* cubic zirconium nitride, v_Zr× defect, 32-atom host supercell: DFT (PBE) mean outward shift of the defect site's first shell of neighbours 0.065 Å, largest shift of a host atom 0.065 Å
* aluminum phosphide (Pa-3, No. 205), v_Al× defect, 32-atom host supercell: DFT (r2SCAN) mean outward shift of the defect site's first shell of neighbours 0.133 Å, largest shift of a host atom 0.542 Å
* ordered Sn0.25Ge0.375Si0.375 (Pm, No. 6), Sn_Si× defect (next to 1 Ge and 3 Sn), 32-atom host supercell: DFT (r2SCAN) mean outward shift of the defect site's first shell of neighbours 0.169 Å, largest shift of a host atom 0.171 Å
* ordered Sn0.25Si0.25Ge0.5 (Pmm2, No. 25), v_Si× defect, 32-atom host supercell: DFT (PBEsol) mean outward shift of the defect site's first shell of neighbours -0.335 Å, largest shift of a host atom 0.475 Å
* Zr2HfCN2 (P3m1, No. 156), v_Hf× defect, 24-atom host supercell: DFT (PBE) mean outward shift of the defect site's first shell of neighbours 0.110 Å, largest shift of a host atom 0.141 Å
* CoVSi (F-43m, No. 216), neutral antisite vanadium on the Si sublattice, 24-atom host supercell: DFT (PBE) mean outward shift of the defect site's first shell of neighbours -0.034 Å, largest shift of a host atom 0.050 Å
* ordered Ge0.75Si0.25 (Cm, No. 8), v_Si× defect (site 1 of 3), 36-atom host supercell: DFT (PBEsol) mean outward shift of the defect site's first shell of neighbours -0.254 Å, largest shift of a host atom 0.438 Å
* MoSSe (P-6m2, No. 187), Se_Mo× defect (next to 6 S), 24-atom host supercell: PBE+D3(BJ) mean outward shift of the defect site's first shell of neighbours 0.084 Å, largest shift of a host atom 0.126 Å